Computed values

Co₄GaGe₂Li (P4/mmm)
functional: DFT (LDA)
remark: doubtful: it includes the strain energy of another functional's geometry
formation energy per atom: -0.30 eV per atom

C₇Ta₆Zr (C2/m), +3% biaxial strain in the (001) plane
functional: DFT-r2SCAN
volume: 11.9 A^3/atom

Y6Cu4AgAu (I4/mmm)
functional: HSEsol
calculated bandgap energy: 0.00 eV

K2HgGeSe4 (I-42m)
functional: TPSS
remark: doubtful
mh* (harmonic average over directions): 1.108 mₑ